Calculated properties

1. cesium tungsten fluoride (CsWF7) in R3m: PBE ρ 4.22 g/cm³, energy above the lowest-energy combination of other phases -103 meV per atom, cohesive energy per atom 4.72 eV/atom
2. titanium oxide (Ti9O) in C2/m: PBE ρ 4.64 g/cm³, energy above the lowest-energy combination of other phases 34 meV per atom, cohesive energy per atom 5.61 eV/atom, DOS at the Fermi level 0.93 per eV per atom
3. copper scandium selenide (CuSc2Se4) in Fd-3m: r2SCAN+rVV10 ρ 4.90 g/cm³, energy above the lowest-energy combination of other phases 48 meV per atom, cohesive energy per atom 4.75 eV/atom, DOS at the Fermi level 0.37 per eV per atom
4. Ra2LaBiO6 in C2/m: r2SCAN ρ 8.45 g/cm³, energy above the lowest-energy combination of other phases -100 meV per atom, cohesive energy per atom 5.15 eV/atom
5. sodium cadmium arsenide (NaCd4As3) in P-3m1: r2SCAN ρ 5.81 g/cm³, cohesive energy per atom 2.03 eV/atom, DOS at the Fermi level 0.00 per eV per atom
6. LaPd2Ga2 intermetallic in P4/nmm: r2SCAN ρ 8.32 g/cm³, energy above the lowest-energy combination of other phases -12 meV per atom, cohesive energy per atom 4.43 eV/atom, DOS at the Fermi level 0.65 per eV per atom
7. cesium barium iodide (Cs2BaI4) in Imma: PBE ρ 3.21 g/cm³, energy above the lowest-energy combination of other phases 23 meV per atom, cohesive energy per atom 2.88 eV/atom; vs experimental value: Cs2BaI4 (phase not stated): density = 4.5 g/cm³ (Eu-doped)
8. La2Lu2TeSe5 in Cm: optB86b-vdW ρ 7.00 g/cm³
9. thallium copper hafnium telluride (TlCuHfTe3) in Cmmm: r2SCAN+rVV10 ρ 7.99 g/cm³, energy above the lowest-energy combination of other phases 28 meV per atom, cohesive energy per atom 4.04 eV/atom, DOS at the Fermi level 0.03 per eV per atom
10. LuHgSe2Cl in C2/m: PBE ρ 6.01 g/cm³, energy above the lowest-energy combination of other phases 50 meV per atom, cohesive energy per atom 3.45 eV/atom
11. Ge2SiO6 in Cmc2_1: r2SCAN+rVV10 ρ 4.64 g/cm³, cohesive energy per atom 5.50 eV/atom
12. double perovskite Ba2YbNbO6: r2SCAN ρ 7.13 g/cm³, energy above the lowest-energy combination of other phases -79 meV per atom, cohesive energy per atom 6.26 eV/atom